trigonal HfSiC₂ (#156) by DFT (PBEsol) -> C33 237.8 GPa, C44 45.23 GPa, νH 0.338, polycrystalline longitudinal sound velocity 5.888 km s⁻¹, transverse acoustic velocity vT in polycrystalline form 2.911 km s⁻¹, Debye temperature from elastic constants 414.2 K
tetragonal Mg₃ZnO₄ (#139), +3.6% biaxial strain parallel to (001) by DFT (PBEsol) -> C33 324.0 GPa, C44 125.8 GPa, energy relative to the unstrained structure 18.89 meV atom⁻¹, avg. in-plane stress (+ = tension) 8.626 GPa, νH 0.217, polycrystalline longitudinal sound velocity 7.775 km s⁻¹
MgGeN2 (R3m) by DFT (PBEsol) -> C33 299.8 GPa, C44 51.77 GPa, νH 0.284, polycrystalline longitudinal sound velocity 7.299 km s⁻¹, transverse acoustic velocity vT in polycrystalline form 4.009 km s⁻¹, Debye temperature from elastic constants 581.6 K
hexagonal ZrHfNb₂N₄ (#187) by DFT (PBEsol) -> C33 599.4 GPa, C44 148.9 GPa, νH 0.259, polycrystalline longitudinal sound velocity 7.427 km s⁻¹, transverse acoustic velocity vT in polycrystalline form 4.236 km s⁻¹, Debye temperature from elastic constants 630.7 K